First-principles data

compound	symmetry	observed	method	result
Nb5Si3	I4/mcm	density 7.16 g/cm³	DFT (r2SCAN)	density 7.07 g/cm³; energy above competing phases -61 meV/atom; cohesive energy 6.51 eV/atom; states at Fermi level 0.37 per eV per atom
Na2SiTeO6	R3	-	DFT (r2SCAN)	density 4.35 g/cm³; energy above competing phases 24 meV/atom; cohesive energy 4.59 eV/atom
MnNiRhSn	F-43m	-	DFT (r2SCAN)	density 9.49 g/cm³; energy above competing phases 54 meV/atom; cohesive energy 4.49 eV/atom; states at Fermi level 0.84 per eV per atom
MnNiAl2	P4/mmm	-	DFT (r2SCAN)	density 5.48 g/cm³; energy above competing phases 9 meV/atom; cohesive energy 4.26 eV/atom; states at Fermi level 0.46 per eV per atom
SrMg2P2	P-3m1	-	r2SCAN+rVV10	density 2.86 g/cm³; energy above competing phases -130 meV/atom; cohesive energy 3.69 eV/atom
Li4BaAs2	R-3m	-	r2SCAN+rVV10	density 3.65 g/cm³; energy above competing phases -13 meV/atom; cohesive energy 3.11 eV/atom
Mn2Fe3Al4	P-3m1	-	DFT (r2SCAN)	density 5.44 g/cm³; energy above competing phases 49 meV/atom; cohesive energy 4.10 eV/atom; states at Fermi level 0.50 per eV per atom
BaAu2Cd5	Immm	-	DFT (r2SCAN)	density 9.21 g/cm³; energy above competing phases 23 meV/atom; cohesive energy 2.16 eV/atom; states at Fermi level 0.42 per eV per atom
Ho2V2O7	Fd-3m	-	r2SCAN+U+rVV10	density 7.36 g/cm³; energy above competing phases 30 meV/atom
YFe4B	P6/mmm	-	DFT (r2SCAN)	density 6.81 g/cm³; energy above competing phases 22 meV/atom; cohesive energy 4.99 eV/atom; states at Fermi level 0.39 per eV per atom
Sc3Co8Sn	R3m	-	DFT (r2SCAN)	density 7.27 g/cm³; energy above competing phases 24 meV/atom; cohesive energy 4.66 eV/atom; states at Fermi level 0.84 per eV per atom
MgBeSi2As4	I-4	-	DFT (r2SCAN)	density 3.82 g/cm³; energy above competing phases 47 meV/atom; cohesive energy 3.60 eV/atom
Ca2NiWO6	P21/c	-	DFT (r2SCAN)	density 6.09 g/cm³; energy above competing phases -4 meV/atom; cohesive energy 6.02 eV/atom
Ni3PdSi4	P2_1/m	-	DFT (r2SCAN)	density 6.48 g/cm³; energy above competing phases 32 meV/atom; cohesive energy 5.05 eV/atom; states at Fermi level 0.27 per eV per atom
RuTaO4	Cmmm	-	DFT (r2SCAN)	density 8.47 g/cm³; energy above competing phases 114 meV/atom; cohesive energy 6.41 eV/atom; states at Fermi level 0.28 per eV per atom
BaSr2O3	Immm	-	DFT (r2SCAN)	density 5.38 g/cm³; energy above competing phases 25 meV/atom; cohesive energy 5.24 eV/atom